infinite-layer SrCuO2 (P4/mmm) by OFR2 => density of states within about 0.2 eV of the Fermi energy 0.176 states/eV per atom, ⟨v_F⟩ 6.843 10⁵ m/s
Se (Pm-3m), at 1.5 GPa by HSE12s => density of states within about 0.2 eV of the Fermi energy 0.399 states/eV per atom, ⟨v_F⟩ 19.00 10⁵ m/s